Simulation summary

When orthorhombic Pca2_1 HfO<sub>2</sub> with Y and Gd on 6.25% and 6.25% of the cation sites and compensating V_O on 3.12% of the O sites (σ = 0, Hf<sub>28</sub>Y<sub>2</sub>Gd<sub>2</sub>O<sub>62</sub> SQS (one configuration), monodomain, direction 1 = longest axis, direction 3 = +P defined from the fluorite structure) is calculated with r2SCAN+rVV10 (remark: not checked against measurements), the piezoelectric constant d33 is -1.4 pm/V, the piezoelectric constant d31 is 1.0 pm/V, the piezoelectric constant d32 is -2.9 pm/V, the piezoelectric constant d15 is 2.6 pm/V, the piezoelectric constant d24 is 8.0 pm/V and the piezoelectric constant d33,f of a clamped film (along c) is -2.06 pm/V.
When the reaction O-H* + Si2H6 → O-SiH2(SiH3)* + H2 on methylated a-SiO<sub>2</sub> representing SiOCH, with surface densities of 2.8 nm⁻² for Si-CH<sub>3</sub> and 1.4 nm⁻² for OH (surface cell area 1.45 nm²) is calculated with r2SCAN+rVV10 (remark: one patch of a glass that a learned potential made; the slab may have a lower form), the Bader charge of the reacting O atom at the transition state is -1.55 e and the Bader charge of the reacting Si atom at the transition state is 2.20 e.
When the reaction CH2NH2* → CH2NH* + H* on N-terminated ε-TaN(10-11) is calculated with harmonic transition-state theory on optB88-vdW//rev-vdW-DF2 (remark: the same calculation in rev-vdW-DF2 missed its lab check on barriers), the log10 of the forward rate constant in s⁻¹ (200 °C) is 4.4, the log10 of the forward rate constant in s⁻¹ (300 °C) is 5.9, the log10 of the forward rate constant in s⁻¹ (400 °C) is 6.9 and the log10 of the backward rate constant in s⁻¹ (300 °C, per site at unit coverages) is -6.1.
When a C atom (in C8H10O2Ru; bonded to O and Ru; one of 2 alike) of the adsorbed product of the step Ru(dmbd)(CO)3 → Ru(dmbd)(CO)2* + CO (dmbd = 2,3-dimethylbutadiene) on hydroxylated α-Al<sub>2</sub>O<sub>3</sub>(0001) surface with 15.3 bridging OH groups per nm² (areal coverage of 0.73 per square nanometer) is calculated with r2SCAN ΔSCF on r2SCAN+rVV10 geometries (remark: not checked against measurements; the product may have lower forms), the core-level C 1s binding-energy shift (relative to C bonded to O and Ru in gaseous Ru(dmbd)(CO)3) is -1.54 eV, the initial-state part of the C 1s shift (relative to C bonded to O and Ru in gaseous Ru(dmbd)(CO)3) is -0.71 eV and the final-state (screening) part of the C 1s shift (relative to C bonded to O and Ru in gaseous Ru(dmbd)(CO)3) is -0.83 eV.
When the reaction CH<sub>2</sub>CCHCH* + O* → CH<sub>2</sub>CCHC* + OH* on the Rh(111) surface is calculated with r2SCAN+rVV10//rev-vdW-DF2 (remark: the same calculation in rev-vdW-DF2 missed its lab check; the slab's lower magnetic state isn't used), the activation barrier from the separately adsorbed reactants is 1.41 eV.
When the gas-phase dissociative ionization e⁻ + Zn(iPr) → Zn + iPr⁺ + 2 e⁻ is calculated with ωB97M-V//ωB97X-D3(BJ) (remark: not checked against measurements), the thermochemical threshold energy at 0 K is 7.50 eV.
When the reaction SiF* + H* → HF* + Si* on Ru(0001) is calculated with harmonic transition-state theory on RPBE//rev-vdW-DF2, the log10 of the forward rate constant in s⁻¹ (200 °C, per site at unit coverages) is -11.6, the log10 of the forward rate constant in s⁻¹ (300 °C, per site at unit coverages) is -7.2, the log10 of the forward rate constant in s⁻¹ (400 °C, per site at unit coverages) is -4.1 and the log10 of the backward rate constant in s⁻¹ (300 °C, per site at unit coverages) is 9.8.
When solid Ga(C4H10NO)(Me)2 (C4H10NO has SMILES CNCCC[O-]) (crystal type: molecular, space group: P21, formula units per primitive cell: 2) is calculated with rev-vdW-DF2 (remark: this method missed its lab check on differences between like compounds; probably too high, as the crystal has no thermal expansion or disorder), the sublimation entropy at 298 K and 1 bar is 216 J/(mol K).